DFT results

r2SCAN meta-GGA run on BeAl2S4 in Pc finished: cell volume per atom = 19.4 Å³ per atom
r2SCAN meta-GGA run on Be3CrN4 in Pmn21 finished: cell volume per atom = 8.2 Å³ per atom
r2SCAN+U run on Na3Ni4F18 in R3 finished: cell volume per atom = 12.5 Å³ per atom
r2SCAN+rVV10 run on Bi2SeS2 in R-3m finished: cell volume per atom = 27.1 Å³ per atom
r2SCAN+rVV10 run on Rb2Mn3Te4 in Ibam finished: cell volume per atom = 32.8 Å³ per atom
r2SCAN meta-GGA run on Lu2Au2Cd in P4/mbm, no spin finished: cell volume per atom = 22.1 Å³ per atom
r2SCAN meta-GGA run on MnFeSn4 in I422 finished: cell volume per atom = 20.0 Å³ per atom
r2SCAN meta-GGA run on Nb9Se in P21/m finished: cell volume per atom = 18.0 Å³ per atom
r2SCAN+rVV10 run on Rb4I3 in I4/mmm finished: cell volume per atom = 48.0 Å³ per atom
r2SCAN meta-GGA run on CsRu(PO4)2 in P-3c1 finished: cell volume per atom = 15.5 Å³ per atom
HSE06 hybrid DFT run on Ba3Hf2O7 in I4/mmm finished: cell volume per atom = 15.8 Å³ per atom
HSEsol run on Cs2CaI2Br2 in I4/mmm finished: cell volume per atom = 43.2 Å³ per atom